DFT results

formula	space group	method	spin moment of Fe [μB]
Fe2B2O5	P-1	MS2	3.32